Simulation summary

| formula | symmetry | case | functional | remark | result |
|---|---|---|---|---|---|
| IBrCl2 | Cm | - | RPA@r²SCAN | doubtful: it includes the strain energy of another functional's geometry | ΔE_mix vs. Cm ICl and Cm BrCl 38.96 meV per atom |
| aluminum gallium oxide Al3GaO6 | Pc | +2% uniaxial strain along [010], other dimensions held | HSE06+BSE | - | index of refraction at 589 nm (excitons included) 1.930 |
| Ti4GePN2 | P-6m2 | - | r2SCAN meta-GGA | - | E_form -1.43 eV per atom |
| Al2As3In3Sb2 | R3m | +1% uniaxial strain along [1-100] | DFT (PBEsol) | - | softest optical mode frequency at q = 0 (negative if unstable) 28.08 1/cm |